Calculations on MgZrAu₂Si₂ in P6̄m2 with DFT-PBEsol (remark: without LO-TO splitting) yield a maximum zone-center phonon frequency (no LO-TO splitting) of 339 1/cm.
With DFT-PBEsol, we obtain for HfRuAl2 in F-43m a shear modulus (VRH average) of 36.48 GPa, a VRH Young's modulus of 101.9 GPa, a C11 of 170.4 GPa, a C12 of 162.5 GPa, a C44 of 103.3 GPa and a Poisson's ratio (Voigt–Reuss–Hill average) of 0.397.
Calculations on D019 Fe₃Sn (ε_biax = +1.2% in the (0001) plane) with PBEsol+DMFT yield a long-time d-shell moment in the paramagnet (maximum over sites) of 1.933 μ_B and a largest equal-time local magnetic moment of any d shell of 2.407 μ_B.
Calculations on YPtAs in P6₃mc with MACE-MPA-0 (machine-learned potential) yield a bulk modulus of 113 GPa.
Calculations on Ga3AlN2P2 in Cm (+1.5% uniaxial strain along [010], other dimensions held) with DFT (r2SCAN) yield an average nearest-neighbor distance of 2.066 angstrom, a smallest first-neighbour distance of gallium of 1.973 angstrom and a maximum first-shell bond length around gallium of 2.327 angstrom.
With hybrid DFT (HSE06), we obtain for Ta₂VC in P6₃/mmc a density of states within about 0.2 eV of the Fermi energy of 0.729 states/eV per atom.
Calculations on δ-TiCu with DFT (r2SCAN) yield a lattice parameter along the a axis of 2.712 angstrom, a lattice parameter c of 3.804 angstrom, a calculated density of 6.611 g/cc, an average nearest-neighbor distance of 2.701 angstrom and an average distance from Cu to its 12 nearest neighbors of 2.705 angstrom. In the lab, TiCu (P4/mmm) shows a = 3.14, c = 2.856 Å (δ, L1_0). In the lab, TiCu (amorphous) shows a density of 6.25 g/cm³.
Calculations on MgPt₂Ga in I4/mmm with DFT (r2SCAN) yield a heat of formation of -0.80 eV/atom.
Calculations on Rh₂PtCoAl₄ in R3̄m with DFT-PBEsol yield a C13 of 126.1 GPa, a C33 of 353.3 GPa, a C44 of 48.90 GPa, a maximum site-projected spin moment of 0.613 μ_B, a Poisson's ratio (Voigt–Reuss–Hill average) of 0.371 and a longitudinal sound speed in the polycrystalline material of 5.532 km s⁻¹.
Calculations on La4Pt4SbAs3 in Imm2 with DFT-PBEsol (remark: doubtful: the cell and its end members may not have kept one structure) yield an alloy formation enthalpy from the P63/mmc parent compounds LaPtAs and LaPtSb of 9.056 meV/atom.
With HSEsol, we obtain for RbIBr₂ (rubidium dibromoiodide) in R3̄m a computed Eg of 2.79 eV.
With WC, we obtain for SrPd₂Pt₂Ag in Imm2 (remark: doubtful: it includes the strain energy of another functional's geometry) a heat of formation of -0.37 eV/atom.